First-principles data

When an O atom (bonded to 2 In and 2 Zn at 1.91 to 2.22 Å) in low-density a-InGaZnO4 (ρ = 5.24 g/cm³) (defect-free, melt-quenched sample 4) is calculated with r2SCAN with semicore states (remark: such values missed their lab check; a learned potential made the glass), the ¹⁷O QCC (C_Q) is 2.74 MHz.